Calculated properties

Compound; Space group; System; Functional; Remark; Formation energy [eV]
ordered Mg₀.₂₅Zn₀.₇₅O; P3m1; neutral interstitial lithium atom, 32-site supercell, all Δμ = 0 relative to the elemental phases; MACE-MPA-0 (machine-learned potential); -; 0.08
CdZn₅S₆; P3m1; neutral zinc-site vacancy (site 1 of 5), 36-site supercell, all Δμ = 0 relative to the elemental phases; DFT (PBEsol); -; 4.15
LiF; -; neutral fluorine self-interstitial, 32-atom supercell, Li-rich conditions; PET-OMat-S (machine-learned potential); -; 7.57
GeSi₃C₃Sn; P3m1; neutral silicon-site vacancy (site 2 of 3), 32-site supercell, all Δμ = 0 relative to the elemental phases; PET-OMAD-S (machine-learned potential); -; -0.11
WN; P6₃/mmc; neutral nitrogen self-interstitial, 32-atom supercell, N-rich conditions; DFT (PBEsol); -; 5.02
CuInGeS₄; I4̄; neutral antisite copper on the germanium sublattice, 35-site supercell, all Δμ = 0 relative to the elemental phases; DFT (PBE); -; 2.15
ordered Zr₀.₅Ti₀.₅N; P4/mmm; neutral zirconium-site vacancy, 32-site supercell, all Δμ = 0 relative to the elemental phases; PET-MAD-S 1.6 (machine-learned potential); -; 3.51
BeMg₂S₂Se; P3m1; neutral beryllium-site vacancy, 24-site supercell, all Δμ = 0 relative to the elemental phases; DFT (r2SCAN); -; 4.02
B2 TiRu; Pm-3m; neutral N interstitial, 32-atom cell, Ti-rich; DFT (PBE); -; 0.06
Cd₅HgS₆; Cm; neutral sulfur-site vacancy (site 3 of 6), 24-site supercell, all Δμ = 0 relative to the elemental phases; DFT (PBEsol); -; 2.75
CaF₂; Fm3̄m; neutral interstitial hydrogen atom, 24-atom supercell, Ca-rich conditions; DFT (PBE); doubtful: it includes the strain energy of another functional's geometry; 2.64
MgCd2Zn3O6; Cm; neutral Cd vacancy (site 2 of 2), 36-atom cell, from the pure elements; PBE+D3; doubtful: it includes the strain energy of another functional's geometry; 4.82